First-principles data

With transition-state theory on rev-vdW-DF2//r2SCAN+rVV10, we obtain for the reaction Ru(chd)(CO)3 → Ru(chd)(CO)2* + CO (Ru(chd)(CO)3 = tricarbonyl(1,3-cyclohexadiene)ruthenium) on a-HfO2 with an OH site density of 6.7 sites/nm² (lateral cell area 1.19 nm², under 10 Pa of gas) (remark: this method missed its lab check on sticking probabilities; one patch of a glass that a learned potential made) an Arrhenius activation energy referenced to the adsorbed state at 250 °C of 1.42 eV, a log10(k/s⁻¹) from the adsorbed state at 250 °C of -0.8, a log10 kr (reverse reaction, kr in s⁻¹) at 250 °C of 10.7 and a log10 of the reaction probability per impingement at T = 250 °C of -11.7.

With CCSD(T)//ωB97X-D3(BJ), we obtain for gaseous HfBr(NMe2) (name: bromo(dimethylamido)hafnium) (remark: not checked against measurements; the spin-orbit correction may lower a closed shell slightly too much) an ionisation energy (vertical) of 6.93 eV, an IP_ad of 6.68 eV, a vertical electron affinity EA_v of 0.45 eV and an AEA of 0.64 eV.

Calculations on InGaZnO4 (R3m) with Si on 25% of the Zn sites (3.1×10²¹ cm⁻³) (crystal with Ga and Zn in separate layers, periodic array of neutral dopants, at the undoped r2SCAN lattice, no spin-orbit coupling) with r²SCAN (remark: not checked against measurements) yield a zone-folding-corrected Fermi velocity ratio vF(doped)/vF(undoped band) of 0.90, an unfolded spectral weight at the Fermi wave vector kF of 79 %, a Si character of the band at the Fermi surface of 1.4 % and a projected weight of the undoped band on the atom to be replaced, at the Fermi surface of 1.9 %.

With HSE06 on r2SCAN geometries, we obtain for the recoil ejection of Cl from the surface of dimerized Si(100) (2×1) with a single Cl chemisorbed on every dimer atom (chlorine at the very top of the slab, attached through 1 Cl–Si bond, recoiling perpendicularly outward, 0 K, 1.18 nm² cell) (remark: the same calculation in r2SCAN missed its lab check on differences between elements' cohesive energies) an energy cost of removing a neutral chlorine atom with all atomic positions fixed of 4.06 eV.

Calculations on a Ga atom (bonded to 5 O; 3.35 Å from the defect) at interstitial H (charge -1; as H on metal; nearest metals In at 1.8 Å, Zn at 2.1 Å, In at 2.6 Å, Zn at 2.8 Å and In at 3.0 Å) in amorphous 4:1:1 indium-gallium-zinc oxide with LAK on r2SCAN geometries (remark: such values missed their lab check; a learned potential made the glass; usually not the lowest form at this charge) yield a ⁷¹Ga NMR quadrupolar coupling parameter C_Q of 23.6 MHz.

With HSE06-D3(BJ)//r2SCAN+rVV10, we obtain for the reaction O-H* + BCl3 → O-BCl2* + HCl on methylated amorphous SiO2 with 2.8 × 10¹⁴ Si-CH3/cm² and 1.4 × 10¹⁴ OH/cm² (SiOCH model) (A = 1.45 nm² per cell) (remark: not checked against measurements; one patch of a glass that a learned potential made; the slab may have a lower form) a ΔE_rxn (separated reactants → adsorbed products) of -0.87 eV, a reaction energy including product desorption, relative to the separated reactants of -0.71 eV and an E_des of the gaseous product of 0.15 eV.

With binary-encounter-Bethe (BEB) theory on Hartree-Fock orbitals with an ωB97M-V threshold, we obtain for gaseous B(SiMe3)Cl2 (name: dichloro(trimethylsilyl)borane) (remark: not checked against measurements) a k_ion (Maxwellian electrons, kBT = 2 eV) of 3.3e-16 m³/s, a k_ion (Maxwellian electrons, kBT = 3 eV) of 3.1e-15 m³/s, a k_ion (Maxwellian electrons, kBT = 5 eV) of 2.3e-14 m³/s and a k_ion (Maxwellian electrons, kBT = 10 eV) of 1.3e-13 m³/s.

With r²SCAN, we obtain for Ta on Si's site paired with one Si vacancy in Ta2Si (I4/mcm) (remark: this method missed its lab check on diffusion in compounds; a lower path may exist) an Em in the basal plane of 6.50 eV and an activation enthalpy of diffusion perpendicular to c, ΔHf + ΔHm, at stoichiometry and 300 °C of 11.83 eV.

Calculations on an ordered monolayer of the thiol C11H25NS (R-SH → RS* + H*, R = 11-aminoundecyl, H* on a surface anion) on unmodified Cu2O (111) surface with optB88-vdW on rev-vdW-DF2 geometries (remark: this kind of calculation missed its lab check; a non-stoichiometric surface may be more stable; at one density or more, the molecules pull a cation off the surface, and may etch it; at one density or more, includes a rearrangement of the surface) yield an optimal packing density in terms of energy per molecule, comparing 3.23 and 4.84 of 4.84 molecules/nm².

With HSE06, we obtain for interstitial N in wurtzite AlN (P63mc) (charge -2, spin 1/2, about Cs symmetry, nucleus: Al with 4 N at 1.77 to 1.90 Å, 3.1 Å from the atom with the most spin) (remark: this charge is never the stable one; the sign means little, as η is near 1) an e²qQ/h of ²⁷Al of -11.0 MHz and an asymmetry of the EFG tensor of 0.91.

With r²SCAN, we obtain for the Zn_Si substitutional defect at the (112) symmetric [1-10]-tilt grain boundary in C11b MoSi2 (substituted for Si where the boundary is most open, one solute atom per 0.82 nm² of grain boundary) (remark: not checked against measurements) a solute segregation energy, referenced to a substitutional site in bulk MoSi2 (negative values favour segregation) of -0.21 eV.

With rev-vdW-DF2//r2SCAN+rVV10, we obtain for the reaction SiMe3(NMe2) → SiMe3* + NMe2* (dissociative adsorption) on bare Au(111) facet (A = 1.16 nm² per surface cell) (remark: r2SCAN+rVV10 missed its lab check on barriers; a structure isn't fully relaxed) a reverse activation barrier Ea(rev) of 0.50 eV.

With r2SCAN with HSE06 band edges, we obtain for a Mo-for-Hf substitution (Mo_Hf) in hafnium silicate (I4_1/amd) (remark: less sure for a partly filled d or f shell; the host's gap may be too narrow) an E(+2/+1) - E_VBM of 1.95 eV, an E_CBM - E(+2/+1) of 5.30 eV, an E(+1/0) - E_VBM of 3.11 eV, an E_CBM - E(+1/0) of 4.13 eV, an E(0/-1) - E_VBM of 4.40 eV and an E_CBM - E(0/-1) of 2.84 eV.

Calculations on dual cation-doped m-ZrO2 (P21/c) with Gd on 6.25% and Ga on 6.25% of cation sites and charge-compensating vacancies on 3.12% of O sites (zero stress, one Zr28Gd2Ga2O62 special quasirandom structure (SQS)) with r2SCAN+rVV10 yield an effective coordination number of O of 3.3 and a mean bond distance of O to its bonded neighbours of 2.131 Å.

Calculations on gaseous W(CO)4(OH2)⁺ (doublet, cation of: aquatetracarbonyltungsten) with ωB97X-D3(BJ) yield a distance from the W centre to the nearest ligand C atom of 2.013 Å, a longest center-to-ligand W–C distance of 2.071 Å, a W–O distance (center to ligand) of 2.178 Å, a smallest carbon–tungsten–carbon angle of 85 degrees, a largest ∠C–W–C of 179 degrees and a minimum C-W-O angle of 91 degrees.

With HSE06-D3(BJ)//r2SCAN+rVV10, we obtain for the reaction SiH3* + H* → SiH2* + H2(g) (elimination from an adsorbed fragment; the group's H leaves with the other site's H, and its Si atom bonds to that site) at an atom of a step's edge and the lower terrace's nearest (C-SiH3 and Si-H) on 4H-SiC(0001) with single-bilayer steps and hydrogen passivation everywhere but the reaction site (A = 2.62 nm² per surface cell) (remark: not checked against measurements; a lower path may exist) a forward barrier from the beginning of the reaction path of 2.91 eV and a reverse activation energy from the adsorbed products of 2.22 eV.

With r²SCAN, we obtain for an O atom (bonded to 2 In and 2 Zn; 2.66 Å from the defect) at interstitial H (charge +1; as a hydroxyl; nearest metals Ga at 2.5 Å, Zn at 2.5 Å, Zn at 2.5 Å, Zn at 2.6 Å and Ga at 3.0 Å) in amorphous InGaZnO4 (remark: such values missed their lab check; a learned potential made the glass; the sign means little, as η is near 1) a ¹⁷O quadrupolar coupling constant C_Q of 3.27 MHz and an asymmetry ηQ of the quadrupole coupling tensor of 0.99.

With rev-vdW-DF2, we obtain for atomic O adsorbed on Ru(0001) precovered with 0.6 cymene per nm² (1.59 nm² cell, cymene: p-cymene) a shortest O–Ru bond length between adsorbate and surface of 1.99 Å.

With ωB97X-D3(BJ), we obtain for gaseous TiCl3(O2CH)⁺ (doublet, rearranged, cation of: trichloro(formato)titanium) a Hirshfeld atomic charge of Ti of 0.61 e, a least positive Hirshfeld partial charge among the chlorine atoms of 0.02 e, a highest net charge on an individual chlorine atom from Hirshfeld population analysis of 0.07 e, a Hirshfeld Nα − Nβ for the Ti atom of 0.03, a lowest Hirshfeld spin population among the chlorine atoms of 0.00 and a most positive spin population of an individual chlorine atom from Hirshfeld analysis of 0.25.

Calculations on CH3CH2CH3 adsorbed on Ni-terminated δ-Ni2Si(100) (axes b < a < c) with optB88-vdW//rev-vdW-DF2 (remark: the same calculation in rev-vdW-DF2 missed its lab check) yield an adsorption energy, with more negative values meaning stronger binding of -0.58 eV and an E_f (vs. CH4(g), H2(g)) of 0.76 eV.

Calculations on H2 on the (110) surface of molybdenum precovered with 2.7 CH2CHCH2 species per nm² (in-plane cell area 1.12 nm²) with r2SCAN+rVV10//rev-vdW-DF2 (remark: the same calculation in rev-vdW-DF2 missed its lab check on clean surfaces; it may split as it lands) yield a ΔE_ads relative to the clean surface (positive = weaker adsorption) of -0.03 eV.

Calculations on a Te-for-S substitution (Te_S) in 2H-tungsten disulfide (P6_3/mmc) with DD-RSH-CAM yield a stable dopant charge state q (the only one) of 0.00 e.

Calculations on aqueous [In(C7H3NO4)(H2O)4]⁺ (pentagonal bipyramidal, singlet, ligand bound by 2 carboxyl O and 1 ring N; ligand, in any protonation state: dipicolinate) with B3LYP-D4/C-PCM with 12 explicit outer waters yield a mean In–O_carboxyl distance of 2.300 Å, a mean indium–ring nitrogen bond length of 2.293 Å, an average In–Ow bond distance of 2.237 Å, a total number of HBs donated to the outer solvating waters of 8 and a number of solute–outer water hydrogen bonds with the solute as acceptor of 7.

Calculations on an O atom (bonded to 1 In, 1 Ga and 1 Zn; to 2 In and 1 Ga without the defect; 3.79 Å from the defect) at an O vacancy (charge +2; the missing O was bonded to 2 In, 1 Ga and 1 Zn; nearest metals In at 2.0 Å, Zn at 2.3 Å, Ga at 2.3 Å, In at 2.7 Å and In at 3.4 Å) in amorphous 4:2:3 indium-gallium-zinc oxide with r²SCAN (remark: such values missed their lab check; a learned potential made the glass; the structure isn't a minimum in HSE06) yield a ¹⁷O quadrupolar coupling constant C_Q of -3.30 MHz and an asymmetry ηQ of the quadrupole coupling tensor of 0.36.

With HSE06, we obtain for a K interstitial defect (K_i) in disilicon dinitride oxide (Cmc2_1) a r_min(K–O), charge state q = +1 of 2.40 Å.

Calculations on the gas-phase electron-impact dissociative ionization e + CoCl2(PH3) → CoCl(PH3)⁺ + Cl + 2e with B2GP-PLYP-D3(BJ)//ωB97X-D3(BJ) (remark: not checked against measurements) yield a thermochemical threshold at 0 K of 10.98 eV.

Calculations on an In-for-Y substitution (In_Y) in rhombohedral yttrium oxyfluoride (R-3m) with DD-RSH-CAM (remark: this charge state isn't settled) yield a r_min(In–O), charge state q = -2 of 2.43 Å and an In displacement from the ideal lattice site, charge state -2 of 0.02 Å.

With r2SCAN with HSE06 band edges, we obtain for interstitial Li in C (Fd-3m) (in the growth that favours it most, with chemical potentials relative to the elements of -0.26 eV for Li) (remark: a lower state may be missing; not checked against measurements) an E_form at the VBM (q = +1) of 4.11 eV, an E_form at the VBM (q = 0) of 8.70 eV and an energy of defect formation with the Fermi level at the gap centre of 6.76 eV.

Calculations on the reaction SiH4(g) → SiH3* + H* (dissociative adsorption; SiH3 goes to the Ge atom and H to the Si atom) at the two atoms of one dimer (bare Si and bare Ge) on 2×1 reconstruction of the clean Si(001) surface (A = 2.36 nm² per surface cell) with RPBE//r2SCAN+rVV10 (remark: not checked against measurements) yield a precursor-state adsorption energy before reaction (negative = bound) of 0.13 eV and a reaction energy relative to the separated reactants of -1.31 eV.

Calculations on nitrogen trapped by the platinum vacancy in platinum dialuminide (Fm-3m) (nitrogen with 4 Al in its first coordination shell) with r²SCAN yield a N vibrational energy ħω (lowest of three modes, frozen host lattice) of 37 meV, an intermediate ħω of the three localized N modes in a rigid host lattice of 58 meV and a highest vibrational mode energy ħω of N (host atoms fixed) of 58 meV.

With ωB97M-V/SMD//B3LYP-D4, we obtain for Ge–H bond scission by HF2⁻(aq) in the Ge(GeH3)2F-H cluster model of germanium (plus 3 explicit H2O, etchant conc. 1 M, proceeding associatively) (remark: this method missed its lab check; the change with temperature is unreliable; ωB97M-V's barriers for Ge and SiGe are far above those from measured etch rates) a Gibbs free energy barrier at 80 °C (largest rise from the reactants or any preceding minimum) of 128.4 kJ mol⁻¹ and a base-10 logarithm of the per-bond Eyring rate in s⁻¹ at 80 °C and an etchant concentration of 1 mol L⁻¹ of -6.1.

With CCSD(T)//ωB97X-D3(BJ), we obtain for the gas-phase dissociative electron attachment e⁻ + AsH2(NH2) → AsH2⁻ + NH2 (remark: not checked against measurements) a thermochemical threshold at 0 K of 1.46 eV.